Computed values

| Formula | Space group | System | Theory | Remark | Result |
|---|---|---|---|---|---|
| monoclinic BiSb3SeTe5 | Cm, no. 8 | neutral Vac_Te (site 2 of 5), vs. pure elements, 30 atoms/cell | PBE+D3(BJ) | - | formation energy E_f 1.65 eV |
| LaY2NbO7 | Cmcm | - | SevenNet-0+D3(BJ) (machine-learned potential) | - | bulk modulus 135 GPa |
| cubic LaOF | F-43m, no. 216 | (1 1 0) surface plane, 10.2 Å thick | SCAN | doubtful: it includes the strain energy of another functional's geometry | γ_surf 0.86 J m⁻² |
| orthorhombic TiMoP2 | Imm2, no. 44 | (0 1 0) surface plane, 6.6 Å thick | r2SCAN | - | γ_surf 2.37 J m⁻² |
| rhombohedral MoSSe | R3m, no. 160 | biaxially strained by -3% in the ordered crystal's own (0001) plane | PBE+D3(BJ) | - | a-axis length 3.120 Å; cell length c 18.73 Å |
| trigonal Be2YTaSi2 | P-3m1, no. 164 | La_Y, 1 out of 4 | PW91 | - | average DOS within approximately ±0.4 eV of the Fermi level 0.230 states/eV per atom |
| hexagonal Ru2B3 | P6_3/mmc, no. 194 | neutral H_i, calculated in a cell of 40 atoms | r2SCAN+rVV10 | - | average DOS within approximately ±0.4 eV of the Fermi level 0.205 states/eV per atom |
| trigonal NiP2O6 | P-31m, no. 162 | (11-20) surface plane, 9.0 Å thick | PBEsol | not the ground state | mean NN distance 1.676 Å; slab thickness d between the centres of the outermost atoms 8.846 Å; shortest interatomic distance 1.556 Å |
| monoclinic HfSnS2Se2 | Pm, no. 6 | atomically thin sheet, N = 2 layers | vdW-DF-C09 | doubtful | vacuum work function 6.20 eV |
| orthorhombic PbCaO2 | Pmma, no. 51 | (1 0 0) surface plane, 9.8 Å thick | SevenNet-l3i5 (machine-learned potential) | - | γ_surf 0.26 J m⁻² |
| cubic Rb2PtI6 | Fm-3m, no. 225 | (1 1 1) surface plane, 19.3 Å thick | LDA | doubtful: it includes the strain energy of another functional's geometry | γ_surf 0.12 J m⁻² |
| monoclinic In2AlP2As | Cm, no. 8 | (0 1 0) surface plane, 8.2 Å thick | SCAN | - | electron affinity χ 3.83 eV |